First-principles data

Calculations on the (11-20) surface of Cd2HgSeTe2 [P3m1] (4.5 Å film) with HSEsol yield an electron affinity of 3.4 eV. Calculations on a (110)-oriented surface of alpha-lithium oxide (11.5 Å thick film) with PBE yield an electron affinity of 1.4 eV. With PBE+D3, we obtain for a (001)-oriented surface of GeSiO4 [P21, No. 4] (14.3 Å thick film) an electron affinity of 5.5 eV. Calculations on a sheet of InSb3Te6 [Cm, No. 8] (1L) with LDA (remark: doubtful) yield an electron affinity of 4.8 eV. With PBE0@PBE, we obtain for a (10-10)-oriented surface of Al2GaB3N3P3 [P31m, No. 157] (4.8 Å thick film) an electron affinity of 3.3 eV. With PBE+D3, we obtain for a (10-10)-oriented surface of 4H-silicon carbide (H-capped slab of thickness 5.3 Å) an electron affinity of 1.9 eV. With LDA, we obtain for a (100)-oriented surface of t-zirconia (3.6 Å thick film) an electron affinity of 3.0 eV. In experiments on ZrO2 (phase not stated), the electron affinity is 2.4 eV. Calculations on a (110) film of HfSnS4 (thickness ≈ 8 Å, indexed as {100} in the underlying cubic cell, O substituted for the outermost S) with PBEsol yield an electron affinity of 5.1 eV. Calculations on a (100)-oriented surface of titanium dioxide-II (9.1 Å thick film) with revTPSS yield an electron affinity of 5.2 eV. Measurements on TiO2 (rutile, P42/mnm) find an electron affinity of 4 eV. With PBE, we obtain for a (11-20)-oriented surface of wurtzite boron nitride (8.9 Å thick film) an electron affinity of 2.8 eV. Experimentally, BN (cubic, F-43m) has an electron affinity of -0.3 eV. With r2SCAN+rVV10, we obtain for the (010) surface of Hg3ZnSe2Te2 [Cm] (10.9 Å film) an electron affinity of 4.4 eV. Calculations on a (110)-oriented surface of zinc blende gallium antimonide (17.3 Å thick film) with LDA yield an electron affinity of 4.1 eV. In experiments on it, the electron affinity is 4.06 eV (single crystal, (110) face, photoelectric threshold minus gap). Calculations on a (10-10)-oriented surface of Cd2SSe [P63mc, No. 186] (3.7 Å thick film) with HSE06@PBE yield an electron affinity of 3.7 eV. Calculations on the (11-20) surface of Ge2SiC [P3m1] (3.5 Å film) with LDA yield an electron affinity of 4.4 eV. With PBE, we obtain for a (10-10)-oriented surface of wurtzite cadmium oxide [P63mc, No. 186] (15.5 Å thick film) an electron affinity of 5.2 eV. With PBE+D3, we obtain for a (0001)-oriented surface of beta-silicon nitride [P63/m, No. 176] (5.8 Å thick film) an electron affinity of 3.8 eV. In the lab, Si3N4 (amorphous) shows an electron affinity of 2.1 eV.